## SrLa2Se4 in I-42d
r2SCAN+rVV10 results
distance between the nearest lanthanum and selenium atoms: 3.03 Å
distance between the nearest strontium and selenium atoms: 3.09 Å

## monoclinic Ca₆SeS₅ in C2/m
DFT (r2SCAN) results
distance between the nearest calcium and sulfur atoms: 2.82 Å
distance between the nearest calcium and selenium atoms: 2.91 Å

## cubic Cr₄MnMgSe₈ in F4̄3m
DFT (r2SCAN) results
distance between the nearest manganese and selenium atoms: 2.52 Å
distance between the nearest magnesium and selenium atoms: 2.54 Å
distance between the nearest chromium and selenium atoms: 2.55 Å

## tetragonal Mn₅MgO₈ in I4̄m2
r2SCAN+U results
distance between the nearest manganese and oxygen atoms: 1.93 Å
distance between the nearest magnesium and oxygen atoms: 1.99 Å

## tetragonal lithium ytterbium oxide (LiYbO₂) in I4₁/amd
DFT (r2SCAN) results
distance between the nearest lithium and oxygen atoms: 2.20 Å
distance between the nearest ytterbium and oxygen atoms: 2.20 Å

## triclinic ReCaBa₂O₆ in P1̄
DFT (r2SCAN) results
distance between the nearest rhenium and oxygen atoms: 1.92 Å
distance between the nearest calcium and oxygen atoms: 2.28 Å
distance between the nearest barium and oxygen atoms: 2.84 Å

## orthorhombic VCu₂O₅ in Pnnm
DFT (r2SCAN) results
distance between the nearest vanadium and oxygen atoms: 1.66 Å
distance between the nearest copper and oxygen atoms: 1.84 Å

## Cr5Al8 in R3m
DFT (r2SCAN) results
distance between the nearest chromium and aluminum atoms: 2.57 Å

## CeRuSiH in P4/nmm
DFT (r2SCAN) results
distance between the nearest ruthenium and silicon atoms: 2.37 Å
distance between the nearest cerium and hydrogen atoms: 2.44 Å

## cubic RhIn₇GeO₈ in F4̄3m
DFT (r2SCAN) results
distance between the nearest germanium and oxygen atoms: 1.78 Å
distance between the nearest indium and oxygen atoms: 2.12 Å
distance between the nearest indium and rhodium atoms: 2.53 Å

## rhombohedral Sr₆BiAlB₆O₁₈ in R3̄
DFT (r2SCAN) results
distance between the nearest boron and oxygen atoms: 1.36 Å
distance between the nearest aluminum and oxygen atoms: 1.92 Å
distance between the nearest bismuth and oxygen atoms: 2.36 Å
distance between the nearest strontium and oxygen atoms: 2.50 Å

## rhombohedral CrAg₃F₆ in R3̄c
r2SCAN+U results
distance between the nearest chromium and fluorine atoms: 1.92 Å
distance between the nearest silver and fluorine atoms: 2.44 Å

## Li5ReN4 in Pmmn
DFT (r2SCAN) results
distance between the nearest rhenium and nitrogen atoms: 1.81 Å
distance between the nearest lithium and nitrogen atoms: 2.04 Å

## monoclinic ZnSrGe₂O₆ in C2/c
DFT (r2SCAN) results
distance between the nearest germanium and oxygen atoms: 1.73 Å
distance between the nearest zinc and oxygen atoms: 1.89 Å
distance between the nearest strontium and oxygen atoms: 2.44 Å

## Ba2AgF6 in Cmce
DFT (r2SCAN) results
distance between the nearest silver and fluorine atoms: 2.07 Å
distance between the nearest barium and fluorine atoms: 2.61 Å

## ilmenite sodium metaantimonate
DFT (r2SCAN) results
distance between the nearest antimony and oxygen atoms: 1.98 Å
distance between the nearest sodium and oxygen atoms: 2.31 Å